Computed values

With TASK, we obtain for a C vacancy near the interface of SiO2 on the polar faces of 4H-SiC (5.8 Å into the 4H-SiC from interface 2, the C face, (000-1), of 4H-SiC against SiO2, at a site bonded to 4 Si) (remark: one site in one model; a metastable level in HSE06; the same calculation in HSE06 missed its lab check) a defect level (0/-1) above EV of 4H-SiC of 2.41 eV and a defect level (-1/-2) above EV of 4H-SiC of 2.29 eV.